{"compound": "Hf2MgN", "space_group": "C2/m, #12", "method": "HSE12", "calculated band gap [eV]": 0.00}
{"compound": "Ag3CoTi4", "space_group": "P4/mmm, #123", "method": "PBEsol", "remark": "doubtful: it relaxed to a cell whose proportions differ from the given one's by over 8%", "bulk modulus [GPa]": 132}
{"compound": "CuYTe2", "space_group": "C2/m, #12", "method": "PBEsol", "remark": "doubtful: the gap is so narrow that the bands may be inverted", "mean electron effective mass [electron masses]": 0.36}
{"compound": "SnZnTe2", "space_group": "P63mc", "method": "HSE06", "calculated smallest direct gap [eV]": 0.819, "hole mass (harmonic mean over directions) [m_e]": 0.262}
{"compound": "InSeCl", "space_group": "P3m1", "method": "HSE06+D3", "volume [Å³ per atom]": 27.2}
{"compound": "Y6AlN7", "space_group": "I4/mmm", "method": "PET-OMat-S (machine-learned potential)", "lowest optical phonon at the zone centre (negative if imaginary) [cm⁻¹]": -309.8}
{"compound": "Ga3ZnFe4", "space_group": "R-3m, #166", "system": "under uniaxial strain of -2.4% in the [1-100] direction", "method": "HISS", "density of states within about 0.2 eV of the Fermi level [states/eV per atom]": 0.200, "spin polarisation near the Fermi level [%]": -19.32, "largest spin moment on one atom [μB]": 2.741}
{"compound": "Fe17La2", "space_group": "R-3m, #166", "method": "PBEsol", "lattice constant a [Å]": 8.356, "lattice constant c [Å]": 12.17, "density [g/cm³]": 8.305, "mean distance to the nearest neighbour [Å]": 2.443, "shortest distance from Fe to its first shell of neighbours [Å]": 2.305, "longest distance from Fe to its first shell of neighbours [Å]": 2.651}
{"compound": "Ni3Pt3Ti2", "space_group": "Pmmm, #47", "system": "under uniaxial strain of +0.5% in the [010] direction", "method": "PET-OMat-S (machine-learned potential)", "volume [Å³ per atom]": 13.6}
{"compound": "Sr2SiGeH12", "space_group": "R-3m", "system": "+1.2% biaxial strain in the (0001) plane", "method": "r2SCAN", "energy relative to the unstrained cell [meV/atom]": 0.610, "mean in-plane stress, positive in tension [GPa]": 1.103}
{"compound": "GeBiSbS4", "system": "isolated sheet", "method": "rev-vdW-DF2", "electron affinity [eV]": 5.23}
{"compound": "AgFe4Hf", "space_group": "F-43m, #216", "method": "HSE06", "calculated band gap [eV]": 0.00}